DFT results

Compound, System, Method, Remark, Isotropic ¹⁷⁷Hf hyperfine coupling a [MHz], Axial ¹⁷⁷Hf hyperfine coupling b (A∥ = a + 2b) [MHz]
monoclinic HfO2, "W at an interstitial site, charge +3, spin 1/2, about C1 symmetry, nucleus: Hf with 7 O at 2.04 to 2.25 Å, 3.86 Å from the atom with the most spin", DD-PBE0 on HSE06 geometries, hardly checked against measurements for such a metal; the isotropic part lacks core polarization, 9.62, 0.69